Calculated properties

DD-r2SCAN run on zinc-blende GaAs, complex formed by H at an interstitial site and O substituting for As (H_i–O_As), lowest-energy structure taken separately for each charge finished: lowest principal value of the elastic dipole (positive if it expands the crystal) (charge 0) = -12.2 eV, middle principal value of the elastic dipole (positive if it expands the crystal) (charge 0) = -12.2 eV, highest principal value of the elastic dipole (positive if it expands the crystal) (charge 0) = 6.7 eV
r2SCAN meta-GGA run on monoclinic Ga2O3, complex formed by N substituting for O and N substituting for O (N_O–N_O), lowest-energy structure taken separately for each charge (remark: not checked against measurements) finished: lowest principal value of the elastic dipole (positive if it expands the crystal) (charge 0) = -8.2 eV, middle principal value of the elastic dipole (positive if it expands the crystal) (charge 0) = 6.3 eV, highest principal value of the elastic dipole (positive if it expands the crystal) (charge 0) = 8.0 eV
DD-r2SCAN run on HfZrO4 [Pc], W on Hf's site next to interstitial O, an ordered alloy, in its lowest form at each charge (remark: not checked against measurements) finished: lowest principal value of the elastic dipole (positive if it expands the crystal) (charge 0) = 1.3 eV, middle principal value of the elastic dipole (positive if it expands the crystal) (charge 0) = 8.2 eV, highest principal value of the elastic dipole (positive if it expands the crystal) (charge 0) = 10.2 eV
DD-r2SCAN run on zinc-blende GaP [F-43m], complex formed by H at an interstitial site and O substituting for P (H_i–O_P), lowest-energy structure taken separately for each charge (remark: not checked against measurements) finished: lowest principal value of the elastic dipole (positive if it expands the crystal) (charge 0) = -10.9 eV, middle principal value of the elastic dipole (positive if it expands the crystal) (charge 0) = -10.9 eV, highest principal value of the elastic dipole (positive if it expands the crystal) (charge 0) = 8.9 eV
DD-r2SCAN run on wurtzite GaN [P6_3mc], Rh at an interstitial site (Rh_i), lowest-energy structure taken separately for each charge (remark: not checked against measurements) finished: lowest principal value of the elastic dipole (positive if it expands the crystal) (charge +1, Fermi level at the valence band top) = 15.4 eV, middle principal value of the elastic dipole (positive if it expands the crystal) (charge +1, Fermi level at the valence band top) = 24.5 eV, highest principal value of the elastic dipole (positive if it expands the crystal) (charge +1, Fermi level at the valence band top) = 24.5 eV
DD-r2SCAN run on monoclinic ZrO2 [P2_1/c], complex formed by N substituting for O and Cl substituting for O (N_O–Cl_O), lowest-energy structure taken separately for each charge (remark: not checked against measurements) finished: lowest principal value of the elastic dipole (positive if it expands the crystal) (charge 0) = -0.6 eV, middle principal value of the elastic dipole (positive if it expands the crystal) (charge 0) = 7.5 eV, highest principal value of the elastic dipole (positive if it expands the crystal) (charge 0) = 23.2 eV
r2SCAN meta-GGA run on HfO2 [Pca21], Mg on Hf's site next to a vacancy of O, in its lowest form at each charge (remark: the supercell may bias an open shell's anisotropy; not checked against measurements) finished: lowest principal value of the elastic dipole (positive if it expands the crystal) (charge -1, Fermi level at the valence band top) = -3.7 eV, middle principal value of the elastic dipole (positive if it expands the crystal) (charge -1, Fermi level at the valence band top) = 1.6 eV, highest principal value of the elastic dipole (positive if it expands the crystal) (charge -1, Fermi level at the valence band top) = 4.0 eV
r2SCAN meta-GGA run on diamond cubic Si, complex formed by a Sn substitutional and a N substitutional (Sn_Si–N_Si), lowest-energy structure taken separately for each charge finished: lowest principal value of the elastic dipole (positive if it expands the crystal) (charge -1, Fermi level at the valence band top) = -13.8 eV, middle principal value of the elastic dipole (positive if it expands the crystal) (charge -1, Fermi level at the valence band top) = -13.8 eV, highest principal value of the elastic dipole (positive if it expands the crystal) (charge -1, Fermi level at the valence band top) = 4.2 eV
HSE06 hybrid DFT run on bixbyite In2O3 [Ia-3], complex formed by a native O interstitial and Ti substituting for In (O_i–Ti_In), lowest-energy structure taken separately for each charge (remark: not checked against measurements) finished: lowest principal value of the elastic dipole (positive if it expands the crystal) (charge -1, Fermi level at the valence band top) = -1.6 eV, middle principal value of the elastic dipole (positive if it expands the crystal) (charge -1, Fermi level at the valence band top) = 3.9 eV, highest principal value of the elastic dipole (positive if it expands the crystal) (charge -1, Fermi level at the valence band top) = 8.5 eV
r2SCAN meta-GGA run on monoclinic InGaZnO4 [P2/m], complex formed by a native O interstitial and a native O interstitial (O_i–O_i), cation-ordered cell, minimum-energy defect configuration for every charge state (remark: not checked against measurements) finished: lowest principal value of the elastic dipole (positive if it expands the crystal) (charge -2, Fermi level at the valence band top) = 9.4 eV, middle principal value of the elastic dipole (positive if it expands the crystal) (charge -2, Fermi level at the valence band top) = 21.2 eV, highest principal value of the elastic dipole (positive if it expands the crystal) (charge -2, Fermi level at the valence band top) = 22.2 eV
r2SCAN meta-GGA run on wurtzite AlN [P63mc], S on N's site next to a vacancy of N, in the lowest form on its migration path (remark: the pair may not be bound; a rival form or path lies close; a doubtful electronic state; not checked against measurements) finished: lowest principal value of the elastic dipole (positive if it expands the crystal) (charge +2, Fermi level at the valence band top) = 9.6 eV, middle principal value of the elastic dipole (positive if it expands the crystal) (charge +2, Fermi level at the valence band top) = 10.4 eV, highest principal value of the elastic dipole (positive if it expands the crystal) (charge +2, Fermi level at the valence band top) = 24.8 eV
r2SCAN meta-GGA run on 4H-SiC, complex formed by O substituting for C and B substituting for C (O_C–B_C), lowest-energy structure taken separately for each charge (remark: not checked against measurements) finished: lowest principal value of the elastic dipole (positive if it expands the crystal) (charge +1, Fermi level at the valence band top) = 4.4 eV, middle principal value of the elastic dipole (positive if it expands the crystal) (charge +1, Fermi level at the valence band top) = 5.2 eV, highest principal value of the elastic dipole (positive if it expands the crystal) (charge +1, Fermi level at the valence band top) = 7.3 eV